DFT results

amorphous SiO$_{2}$ surface with an OH density of 4.1 nm⁻², reaction O-[C3H9Si]* + MoOCl4 → O-MoOCl3* + [C3H9Si]Cl at a full inhibitor layer of (dimethylamino)trimethylsilane (bound by SiMe3(NMe2) + H* → SiC3H9* + C2H7N; 2.8 per nm²), less one molecule per cell,, in-plane cell area 1.45 nm²
functional: optB88-vdW//r2SCAN+rVV10
remark: not checked against measurements; from a constrained structure, not a true saddle; one patch of a glass that a learned potential made; the slab has a lower form
ΔE$_{TS}$ (vs. separated reactants): 1.19 eV
activation energy from the adsorbed state: 2.00 eV

gaseous AlFBr2, name: dibromofluoroaluminium
functional: binary-encounter-Bethe (BEB) theory on Hartree-Fock orbitals with an ωB97M-V threshold
remark: not checked against measurements
electron-impact ionisation rate coefficient for Maxwellian electrons at kT = 2 eV: 1.9e-16 m³/s
electron-impact ionisation rate coefficient for Maxwellian electrons at kT = 3 eV: 1.9e-15 m³/s
electron-impact ionisation rate coefficient for Maxwellian electrons at kT = 5 eV: 1.4e-14 m³/s
electron-impact ionisation rate coefficient for Maxwellian electrons at kT = 10 eV: 7.5e-14 m³/s

five-coordinate site of α-AlF$_{3}$(01-12), reaction Al* + 3 F* + 3 Hacac(g) → Al vacancy + Al(acac)3(g) + 3 HF(g) at a top Al atom (originally bonded to 5 F), 1.92 nm² slab cell
functional: r2SCAN+rVV10
remark: this method missed its lab check on which materials etch
overall reaction energy per removed atom: 4.48 eV

gas-phase reaction Mo(CO)5 + HOSiH2OSiH2OH → MoH(OSiH2OSiH2OH)(CO)5, second reactant: a molecular model of a pair of neighbouring silanols; surface modeled: silica
functional: ωB97M-V//ωB97X-D3(BJ)
remark: not checked against measurements; a proton relay through the neighboring OH wasn't searched, and can be far lower
Δ‡H at 298 K (singlet PES, referenced to separated reactants): 66.0 kJ mol⁻¹

ZnS (F-43m), 3-layer microtwin on (111), interface pair recurring every 56 Å
functional: HSE06 on r2SCAN geometries
remark: not checked against measurements
calculated bandgap of the fault-free crystal: 3.376 eV

unsupported 3-cation-layer HfO$_{2}$ (101) slab cleaved from the tetragonal P42/nmc phase, 3.6 x 3.6 x 5.2 Å reference cell for hkl, uncovered surfaces
functional: HSE06 on r2SCAN+rVV10 geometries
remark: not checked against measurements; the k-mesh can miss a band edge
electron affinity from the bulk CBM, averaged over both surfaces: 2.12 eV

a-Si$_{3}$N$_{4}$ surface bearing 4.3 NH$_{2}$ groups and 4.3 NH groups per nm², reaction [C11H19O2]* + Mo(CO)6 → [C11H19O2]Mo(CO)5* + CO at a full inhibitor layer of 2,2,6,6-tetramethyl-3,5-heptanedione (enol) (bound by Hthd + NH2* → C11H19O2* + NH3; 1.7 per nm²), less one molecule per cell,, in-plane cell area 1.16 nm²
functional: HSE06-D3(BJ)//r2SCAN+rVV10
remark: not checked against measurements; its edge-sharing tetrahedra may be unusually reactive; one patch of a glass that a learned potential made; the reference layer relaxed to a lower form; the slab has a lower form
ΔE$_{TS}$ (vs. separated reactants): 1.04 eV
activation energy from the adsorbed state: 1.79 eV
ΔE$_{r}$ for forming the adsorbed products from the non-interacting reactants: 0.36 eV
reaction energy between isolated reactants and isolated products: 0.71 eV

CH3CH2CH2CH2 adsorbed on Ni/Si-terminated NiSi(111)
functional: rev-vdW-DF2
adsorbate net charge from Bader charge analysis: -0.61 e
adsorbate-induced work function change, one adsorbate per 1.16 nm²: -0.39 eV
ω$_{max}$ of the adsorbate (harmonic): 3003 cm^-1

3-atom ruthenium nucleus on the clean GaAs(110) surface, lowest-energy configuration found, surface reaction allowed
functional: r2SCAN+rVV10
remark: an atom lies within the surface; it reacts with the surface, and a lower structure may well be missing
shortest Ru-Ru distance in the cluster: 2.68 Å
d$_{min}$(As_surf): 2.33 Å
Bader charge transfer from the cluster to the support (positive when the cluster loses electrons): -0.70 e
net spin magnetisation of the cluster by Hirshfeld partitioning: 0.0 μB
adhesion energy of the cluster to the support, without cluster relaxation energy (positive = attractive): 11.58 eV

an isolated pair of neutral F and Ne atoms, lowest electronic state found, relative to the separate atoms
functional: scalar-relativistic Hartree-Fock
remark: not checked against measurements
energy relative to the separated atoms at R = 0.7 Å: 74.33 eV
energy relative to the separated atoms at R = 0.8 Å: 45.49 eV
energy relative to the separated atoms at R = 0.9 Å: 30.40 eV
energy relative to the separated atoms at R = 1 Å: 22.47 eV
energy relative to the separated atoms at R = 1.1 Å: 16.71 eV
energy relative to the separated atoms at R = 1.2 Å: 10.70 eV

*CHC(O)CHCO → *CC(O)CHCO + *H over Ru(10-11)
functional: rev-vdW-DF2
length of the breaking C-H bond in the transition state: 1.55 Å
abs(ν$_{imag}$) at the TS, rigid slab: 834 cm^-1
total net Bader charge of the adsorbed species in the TS geometry: -1.58 e
ZPE(TS) − ZPE(reactant state): -0.14 eV

InGaZnO$_{4}$ (P2/m), N dopant on an O site (N$_{\mathrm{O}}$), cations ordered, O site, first shell of 3 In + 1 Zn with mean distance 2.12 Å, m$_{tot}$ = 1 μB at q = +4 and 2 μB at q = +3, metastable (not lowest-energy) state at q = +3
functional: DD-r2SCAN
remark: it has rearranged away from the named sites; one charge is never the lowest (negative U); an unsure charge correction; such values missed their lab check
reorganization energy in charge state +4, from the optimized geometry of charge state +3: 1.15 eV
Huang–Rhys factor in charge state +4, starting from the geometry of charge state +3: 47
effective vibrational energy ħΩ of the charge +4 state along the +4/+3 configuration coordinate: 20 meV
effective vibrational energy ħΩ of the charge +3 state along the +4/+3 configuration coordinate: 19 meV
0 K emission peak width (FWHM) for capture of a VBM hole by the +3 charge state: 0.45 eV

p(2×2)-O/Ir(111) (0.25 ML, fcc hollow), Ru atom (bonded to H and 10 C) of intact adsorbed Ru(EtCp)2, θ = 0.98 nm⁻²
functional: RPBE ΔSCF on r2SCAN+rVV10 geometries
remark: its lab check passed, but had no case like this; partly dissociated, with a bond stretched by over 18%; its calibration, in a metal, may not carry over; less sure for a transition metal in a compound
Ru 3d5/2 core-electron binding energy (CEBE) from E$_{F}$ on a scale anchored to one measured line: 280.66 eV

IrO$_{2}$ (P4$_{2}$/mnm), Al dopant on an Ir site (Al$_{\mathrm{Ir}}$)
functional: PBEsol on r2SCAN geometries
remark: not checked against measurements
heat of solution of aluminum (references: bulk Al and bulk Ir): -5.49 eV

Sn-substituted rutile TiO$_{2}$ (2 Sn_Ti per 8-f.u. cell), one quasi-random cell, stress-free, space group P1, the ideal rutile cell's axes a ≤ b, single domain at 0 K and fixed strain
functional: PBEsol
remark: the same calculation in r2SCAN+rVV10 missed its lab check; functionals disagree on how polar it is; seems to include a switch that may be irreversible; the cell is polar, so this may be a frozen ferroelectric's response; undoped rutile TiO2 comes out much too soft
ε$_{r}$ along b between E = −1 and +1 MV/cm: 251
induced polarisation along the b axis at 1 MV/cm, in the stiffer sense: 7.99 μC/cm²
stored energy density ∫E dP from 0 to 1 MV/cm along b, on the stiffer side of the P–E curve: 3.60 J/cm³
induced polarization ΔP at E = 1 MV/cm in the more polarizable sense of b: 36.27 μC/cm²
dielectric energy density at 1 MV/cm applied in the more easily polarised sense of the b axis: 3.78 J/cm³

Ga2O3 (C2/m), β-gallia-type structure, axes b < c < a, β = 104°, in shear on (100) along [001], other stresses relaxed
functional: r²SCAN
change in volume when sheared to 1.4% strain: 0.0 %
change in volume when sheared to 3.5% strain: -0.1 %
change in volume when sheared to 7% strain: -0.2 %
change in volume when sheared to 10.5% strain: -0.4 %
change in volume when sheared to 14% strain: -0.5 %
change in volume when sheared to 17.5% strain: -0.6 %

Al$_{3}$Zr (I4/mmm), Mg dopant on an Al site (Mg$_{\mathrm{Al}}$), Al 4c site, D0_23 structure
functional: r2SCAN + defect scattering theory
remark: not checked against measurements
direction-averaged residual resistivity per atomic percent in the dilute limit: 2.71 μΩ cm per at.%
Δρ$_{0}$,a/c in the dilute limit: 1.65 μΩ cm per at.%
Δρ$_{0}$,c per at.% in the dilute limit: 4.82 μΩ cm per at.%

(11-20)-cut slab of B4 (wurtzite, P63mc) ZnO with 10 cationic layers and vacuum on both sides, 4 H$_{2}$O adsorbed on each surface per 29 Å² cell
functional: r2SCAN+rVV10
remark: not checked against measurements
cation interlayer distance d_1,2, counted from the surface and averaged over the two sides of the slab: 1.843 Å
cation interlayer distance d_2,3, counted from the surface and averaged over the two sides of the slab: 1.524 Å
cation interlayer distance d_3,4, counted from the surface and averaged over the two sides of the slab: 1.661 Å
cation interlayer distance d_4,5, counted from the surface and averaged over the two sides of the slab: 1.587 Å
cation interlayer distance d_5,6, counted from the surface and averaged over the two sides of the slab: 1.639 Å

gaseous SiCl3(OSiH3), name: trichloro(siloxy)silane
functional: ωB97X-D3(BJ)
vibrational zero-point energy: 0.993 eV

substitutional F at the O site in a-InGaZnO with In:Ga:Zn = 1:1:2, O site originally coordinated by two Zn at 1.92 and 1.95 Å and one In at 2.11 Å
functional: HISS
remark: a learned potential made the glass; not checked against measurements; one site in one model
ΔE$_{rxn}$ of O vacancy filling (½F$_{2}$ reference, charge 0 → +1, E$_{F}$ = E$_{C}$, negative when favored): -4.22 eV
ΔE$_{rxn}$ of O vacancy filling (½F$_{2}$ reference, charge +2 → +1, E$_{F}$ = E$_{C}$, negative when favored): -4.90 eV

amorphous phase of In-Ga-Zn-O with 3:1:2 cation stoichiometry, In atom (bonded to 5 O at 2.06 to 2.19 Å), quenched structure 1, no defects
functional: HSE06 on r2SCAN geometries
remark: such values missed their lab check, which had only other elements; a learned potential made the glass
¹¹⁵In NMR quadrupolar coupling parameter C_Q: 139 MHz

Sr2Au6Zn3 (R-3c), r2SCAN structure
functional: r2SCAN + Boltzmann transport with a constant mean free path
remark: not checked against measurements
orbital magnetoresistance with the field perpendicular to the current (three-axis average, field × mean free path = 100 T nm): 7.3 %
orbital magnetoresistance with the field perpendicular to the current (three-axis average, field × mean free path = 1000 T nm): 120 %
orbital contribution to the longitudinal magnetoresistance at Bλ = 100 T nm, averaged over x, y and z: 4.1 %
orbital contribution to the longitudinal magnetoresistance at Bλ = 1000 T nm, averaged over x, y and z: 53 %

reaction [Co(OH)(H$_{2}$O)$_{5}$]⁺(aq) ⇌ [Co(OH)$_{2}$(H$_{2}$O)$_{4}$](aq) + H⁺(aq)
functional: PBE0-D3(BJ)/SMD//B3LYP-D4 with no outer waters and a literature proton hydration energy
remark: the same calculation in ωB97M-V/SMD missed its lab check; the method's mean absolute error on like measurements is 4.1 log units
ionisation constant pKa at 25 °C: 14.1

gas-phase SiH₄ activation by PtCl₂(CO)₂ through oxidative addition to yield PtH(SiH₃)Cl₂(CO)₂
functional: ωB97X-D3(BJ)
molar activation entropy from infinitely separated reactants along the singlet reaction path at 1 bar and 298 K: -118.7 J/(mol K)
zero-point energy of the singlet transition state relative to the separated reactants: 1.0 kJ mol⁻¹

a-SiO$_{2}$ with OH:Si = 1:6 (Si$_{36}$O$_{75}$H$_{6}$ cell), reaction Si-O + NH3 → Si-NH2 + H-O of one molecule with one Si-O bond, a single 1.62 Å bond, picked for its low product energy, between the attacked Si (bound to 4 O) and the leaving O (bound to 2 Si, bond angle 152°)
functional: r2SCAN+rVV10
remark: barely checked against measurements; the glass is a bond-switching model; probably about 0.2 eV too low, to judge by coupled cluster on molecules
transition-state energy relative to the gas-phase molecule and pristine glass: 0.67 eV
barrier height from the molecule's lowest-energy configuration adjacent to the bond: 1.50 eV

an extra Rh atom in amorphous Si3N4, charge -1, mean over cells' lowest sites
functional: r²SCAN
remark: this method missed its lab check; a learned potential made the glass; the guest binds to a flaw of the glass in some cells
NN distance around Rh: 2.11 Å

aqueous reaction H15FSi10 (SMILES F[SiH]1[SiH]2[SiH2][SiH]3[SiH2][SiH]([SiH2]2)[SiH2][SiH]1[SiH2]3) + H2O2 → H15FOSi10 (SMILES F[SiH]1O[SiH]2[SiH2][SiH]3[SiH2][SiH]([SiH2]2)[SiH2][SiH]1[SiH2]3) + H2O, 1 M in pure H2O, no dissociation, no explicit solvent waters
functional: ωB97M-V/SMD//B3LYP-D4
remark: checked against only a few measurements
reaction free energy at 25 °C: -500.2 kJ mol⁻¹
ΔE$_{rxn}$ (electronic): -515.2 kJ mol⁻¹

molecular O$_{2}$ trapped interstitially in an amorphous In/Ga/Zn oxide, In:Ga:Zn = 1:3:2, 0 charge state, spin-triplet O$_{2}$ molecule, neither O coordinated to a metal
functional: r²SCAN
remark: a learned potential made the glass
O–O bond length: 1.203 Å
highest harmonic wavenumber of the defect with the host atoms frozen: 1589 cm^-1
mean atoms-in-molecules (AIM) charge of that oxygen: -0.06 e

W(110) with 3.5 Cl per nm² on its terrace, etch step *WO + *Cl → WOCl(g) (the W is an adatom, and takes Cl from the terrace), 1.13 nm² cell
functional: RPBE//r2SCAN+rVV10
remark: not checked against measurements; the open-shell product is less sure
ΔE$_{rxn}$ including desorption of the products: 4.23 eV
desorption energy of the gaseous reaction product: 5.11 eV
product desorption energy from the most stable adsorption geometry found: 5.27 eV

antipolar orthorhombic (Pbca) ZrO2 with La on 12.5% of the cation sites and compensating vacancies on 3.12% of the O sites, with the dopants filling adjacent cation planes in turn, normal to the polar phase's a axis, stress-free, Zr28La4O62 cell
functional: r2SCAN+rVV10
remark: not checked against measurements
shortest lattice parameter of the pseudocubic cell: 5.101 Å
length of the middle pseudocubic axis: 5.160 Å
longest pseudocubic lattice parameter: 5.330 Å

reaction MoCp(CO)2(NO)* → Mo(cyclo[CCHCHCHCH])(CO)2(NO)* + H* on Mo(110) precovered with 11.4 H per nm², slab cell with a surface area of 1.75 nm²
functional: harmonic transition-state theory on r2SCAN+rVV10//rev-vdW-DF2
remark: the same calculation in rev-vdW-DF2 missed its lab check on clean surfaces' barriers; an adsorbed state may be short-lived; the barrier may be too high, as the path starts above the reactants' lowest state; may be too fast, as any rise to the separated fragments isn't counted
log₁₀ of the forward rate constant k$_{f}$ (s⁻¹) at 200 °C: -6.6
log₁₀ of the forward rate constant k$_{f}$ (s⁻¹) at 300 °C: -3.1
log₁₀ of the forward rate constant k$_{f}$ (s⁻¹) at 400 °C: -0.6

gas-phase dissociation InBr3(OMe2)⁻ (in loosely held pieces) → InBr2(OMe2) + Br⁻
functional: ωB97M-V//ωB97X-D3(BJ)
remark: not checked against measurements
dissociation energy at 0 K: 1.81 eV